We ran DFT-r2SCAN on rhombohedral ErAl3(BO3)4 (erbium aluminium borate) (R32) and found that its ΔE_f is -3.1 eV atom⁻¹.